DFT results

[r2SCAN+rVV10] titanium orthosilicate in P63mc: electron effective mass = 2.92 m_e
[LAK] lutetium yttrium aluminum oxide (LuYAl2O6) in P4/mmm, pressurized to 1.5 GPa: electron effective mass = 0.48 m_e